DFT results

monoclinic HfO2 in P21/c, Lu on Hf's site next to Ti on Hf's site, in its lowest form at each charge / HSEsol (remark: not checked against measurements) / lowest principal value of the elastic dipole (positive if it expands the crystal) (charge -1, Fermi level at the valence band top): -4.0 eV / middle principal value of the elastic dipole (positive if it expands the crystal) (charge -1, Fermi level at the valence band top): 1.4 eV / highest principal value of the elastic dipole (positive if it expands the crystal) (charge -1, Fermi level at the valence band top): 4.4 eV
an O vacancy with added NH near the interface of orthorhombic Hf0.5Zr0.5O2(100) on amorphous Al2O3, 0.7 Å into the amorphous Al2O3 from interface 1 / HSE (remark: one site in one model; this method missed its lab check) / transition level above valence band of orthorhombic Hf0.5Zr0.5O2 (+2/+1): 1.86 eV / transition level above valence band of orthorhombic Hf0.5Zr0.5O2 (+1/0): 1.97 eV
aluminum (111) (clean starting surface, added fluorine coverage 3.6 nm⁻²), recoil ejection of AlF from the surface, kick along the outward normal to the group AlF as a whole with ligands that it shared with its neighbours, which has 8 Al-Al and 1 F-Al bonds to the surface and whose Al lies 3.72 Å below the highest atom, 0.83 nm² cell at 0 K / r2SCAN molecular dynamics (remark: this method missed its lab check on differences between elements' cohesive energies; it probably has to squeeze past another atom; the threshold for a recoil of one of its atoms alone could be quite different) / threshold recoil energy: 4.81 eV / ratio of the threshold recoil energy to the frozen-atom removal energy: 1.26
dissociation of adsorbed N2H4 into 2 adsorbed NH2 on Mo(110) with 2.7 preadsorbed N(CH3)2 per nm², surface cell area 1.12 nm² / harmonic transition-state theory on RPBE//rev-vdW-DF2 / log10 of the forward rate constant in s⁻¹ (200 °C): 12.0 / log10 of the forward rate constant in s⁻¹ (300 °C): 12.2 / log10 of the forward rate constant in s⁻¹ (400 °C): 12.4 / log10 of the backward rate constant in s⁻¹ (300 °C, per site at unit coverages): -14.4